r2SCAN+rVV10 gives tetragonal P42/nmc Hf0.5Zr0.5O2 with Ba substituting 9.38% of the cation sites and charge-compensating vacancies on 4.69% of the O sites (fully relaxed Zr15Hf14Ba3O61 supercell, one special quasi-random structure) (remark: the tetragonal cell is distorted, and is tetragonal only on average) an average Bader charge per Ba atom of 1.54 e, an average Bader charge per Hf atom of 2.72 e, an average Bader charge per Zr atom of 2.69 e and an average Bader charge per O atom of -1.36 e.

RPBE predicts that an Ir_Al center in B2 RuAl (Pm-3m) (remark: not checked against measurements) has an elastic dipole P, with Pij = P δij (positive for expansion of the host) of 3.1 eV.

harmonic transition-state theory on optB88-vdW//rev-vdW-DF2 predicts that the reaction Al(C2H5)3Cl* + Ti(N(CH3)2)2Cl* → Ti(N(CH3)2)2(C2H5)Cl* + Al(C2H5)2Cl* on Al-terminated γ-TiAl(110) (remark: the same calculation in rev-vdW-DF2 missed its lab check on barriers; DFT didn't follow the whole path) has a 200 °C forward rate constant per site at unit coverages, log10(k/s⁻¹) of -0.3, a 300 °C forward rate constant per site at unit coverages, log10(k/s⁻¹) of 1.9, a 400 °C forward rate constant per site at unit coverages, log10(k/s⁻¹) of 3.5 and a log10 of the reverse rate constant in s⁻¹ at 300 °C, per site at unit coverages of 3.0.

ωB97M-V//ωB97X-D3(BJ) gives the gas-phase dissociative electron attachment e⁻ + NiCl2(NMe3) → NiCl(NMe3) + Cl⁻ (remark: not checked against measurements; an electronic state is unsure) a thermodynamic energy threshold E_thr at 0 K of -0.22 eV.

LC-ωPBE-D3(BJ)/SMD//B3LYP-D4 with no outer waters and a literature proton hydration energy gives the aqueous-phase conversion of [WO2(C2H3O2)(OH)2(H2O)]⁻ to [WO2(C2H3O2)(OH)3]²⁻ with release of H⁺ (ligand, in any protonation state: acetate) (remark: the same calculation in ωB97M-V/SMD missed its lab check; the method's mean absolute error on like measurements is 4.1 log units) a dissociation constant (pKa, 25 °C) of 12.9.

rev-vdW-DF2 with HSE06 band edges predicts that a Ti_Ga center in beta-Ga2O3 (C2/m) (4i lattice site bonded to 6 O, mean bond length 2.00 Å, formation energies referenced to the elements in their standard phases) (remark: not checked against measurements) has a defect formation energy at mid-gap of -4.02 eV and a preferred defect charge q with the electron chemical potential at mid-gap of 1 e.

r2SCAN+rVV10 gives one He atom in HfSiO4 (amorphous) (diffusion bottleneck of a single cell, in an Hf3Si2O5 ring, centered 2.01 Å from the closest atom of the guest-free glass, closest contact d(He–O) = 2.28 Å) (remark: not checked against measurements; a learned potential made the glass) an energy barrier for permeation from the gas phase to the highest saddle point on the most favourable path through the glass of 0.47 eV, a migration energy Em (deepest site to the peak of the lowest-barrier path across the glass) of 0.50 eV and a zero-point energy (ZPE) correction to the energy barrier for permeation of 0.05 eV.

scalar-relativistic CCSD(T) gives the Ar + Cu system (two neutral atoms in free space) (lowest electronic state found, classical scattering, repulsive part of the potential, vs. center-of-mass energy) (remark: not checked against measurements) a σMT(E = 100 eV) of 3.15 Å², a σMT(E = 300 eV) of 1.85 Å², a σMT(E = 1000 eV) of 0.988 Å² and a σMT(E = 3000 eV) of 0.476 Å².